Computed values

We ran r²SCAN on tetragonal Ti2Mn4Al3 in I4/mmm and found that its formation energy per atom is -0.26 eV atom⁻¹.
We ran r²SCAN on cubic Lu2AuZn in Fm-3m and found that its formation energy per atom is -0.65 eV atom⁻¹.
When cubic Mg7PdSc16O32 in P-43m is calculated with r²SCAN0, the formation energy per atom is -3.52 eV atom⁻¹.
We ran r²SCAN on orthorhombic Sr4Zr3O10 in Fmm2 and found that its formation energy per atom is -3.49 eV atom⁻¹.